Computed values

amorphous Si–Sn–In–Zn–O (10.7 at.% Si, 10.7 at.% Sn, 9.6 at.% In, 5.9 at.% Zn and 63.1 at.% O) by DFT (r2SCAN) (remark: a learned potential made the glass) → static dielectric constant 11.811